Calculated properties

| Formula | Space group | Functional | Remark | Calculated VBM–CBM gap [eV] |
|---|---|---|---|---|
| Ba2SmInSe5 | Cmc21 | B3LYP | 4f levels left out | 2.32 |